First-principles data

## Cr2Ni3Rh4 intermetallic (#12)
r2SCAN with spin–orbit coupling results
orbital moment of Cr with magnetisation in the [0.19 0 1] direction: 0.011 μB
orbital moment μL of Cr for b-axis magnetisation: 0.009 μB

## HfZr2Fe9 intermetallic (#166)
r2SCAN with spin–orbit coupling results
local orbital moment on Hf for spin quantisation along the c axis: -0.039 μB
local orbital moment on Zr for spin quantisation along the c axis: -0.017 μB
m_orb(Hf) for M ∥ a: -0.043 μB
m_orb(Zr) for M ∥ a: -0.023 μB

## BaMnPF (#129)
r2SCAN with spin–orbit coupling results
local orbital moment on Mn for spin quantisation along the c axis: 0.007 μB
m_orb(Mn) for M ∥ a: 0.007 μB

## MnGa2TeO8 (Cmmm)
r2SCAN with spin–orbit coupling results
orbital moment of Mn with magnetisation in the [0.12 1 0] direction: -0.016 μB
orbital moment of Mn with magnetisation in the [1 −0.11 0] direction: -0.019 μB